Crystal  Space group  Case  Method  Result
LaScAl<sub>2</sub>O<sub>6</sub>  I-42m  -  SevenNet-0 (machine-learned potential)  lowest optical phonon at the zone centre (negative if imaginary) -189.5 cm⁻¹
YHf<sub>2</sub>Zr  Pmm2  -  GGA-PBEsol  lowest optical phonon at the zone centre (negative if imaginary) 69.71 cm⁻¹
ordered LiCl<sub>0.8</sub>Br<sub>0.2</sub>  I4/mmm  external pressure of 8 GPa  PET-OMAD-S (machine-learned potential)  lowest optical phonon at the zone centre (negative if imaginary) 64.05 cm⁻¹
Ga2Al2P3As  Amm2  -  GGA-PBEsol  lowest optical phonon at the zone centre (negative if imaginary) 65.92 cm⁻¹; mean electronic relative permittivity 9.908; long-wavelength refractive index (mean over directions) 3.148